{"formula": "monoclinic GaGe3N5", "sg": "Pm", "case": "spin polarization neglected", "xc": "DFT (r2SCAN)", "formation energy [eV/atom]": -0.19}
{"formula": "hexagonal Co6RhPt (0001)", "sg": "P-6m2", "xc": "DFT (r2SCAN)", "surface energy σ [J/m2]": 2.09}
{"formula": "cubic TiH2 (331)", "xc": "DFT (r2SCAN)", "surface energy σ [J/m2]": 1.54}
{"formula": "orthorhombic Zr2S5", "sg": "Cmcm", "experimental value": "Zr2S5 (phase not stated): density = 4.1 g/cm³", "xc": "r2SCAN+rVV10", "density ρ [g cm⁻³]": 3.39, "energy above the convex hull of competing phases [meV/atom]": 60, "cohesive energy [eV/atom]": 5.44}